Simulation summary

MoSe2 grown at 900 °C (anion share 0.7) with Nb at a doping level of 10^17 cm⁻³ by our DFT code (r2SCAN) -> log10 of the hole concentration in cm⁻³ 16.92, log10 of the solid solubility limit in atoms/cm³ 20.85, supersaturation (μ − μ_sat) -1.41 eV
Ca3NF3 (Pm-3m) by r2SCAN+rVV10 -> E_f -3.12 eV atom⁻¹
Na8(O2)(PO4)2 (P-1, #2) by r²SCAN -> ρ 2.55 g/cm3, energy above the lowest-energy combination of other phases 27 meV per atom, cohesion energy 4.30 eV atom⁻¹
Na8AuSc7O16 (C2/m, #12) by r²SCAN -> E_f -2.78 eV atom⁻¹
CaHf4Pd3 (P4/mmm) by r²SCAN -> ρ 11.17 g/cm3, energy above the lowest-energy combination of other phases 5 meV per atom, cohesion energy 5.55 eV atom⁻¹, total density of states (TDOS) at EF 0.65 per eV per atom
Mg-doped cubic GaN (10^16.7 cm⁻³) grown at 1050 °C with an anion share of 1 by VASP (PBEsol with hybrid band edges) -> EA − EV 0.127 eV
EuOs2P2 (I4/mmm, #139) by r²SCAN -> net spin moment 1.37 μ_B/atom
layer of GaP on +1%-strained Si7Ge, starting with the anion plane by GGA-PBEsol -> magnitude of the lattice strain in the barrier layer 1.49 %
ThOs2Si2 (I4/mmm, #139) by GGA-PBEsol -> E_f -0.78 eV atom⁻¹
H3C–Si–O–Si–OH dimers at −2% strain by Quantum ESPRESSO (PBE, equivalent core) -> Si 2p core-level shift of the left atom 1.37 eV, ΔEB(Si 2p) of the right atom 1.85 eV
GeRu2Mo4Se8 (P-1, #2) by r2SCAN+rVV10 (remark: the magnetic order is undecided) -> net spin moment 0.05 μ_B/atom
Cs3Cu4Se4 (P2/m, #10) by GGA-PBE -> net spin moment 0.00 μ_B/atom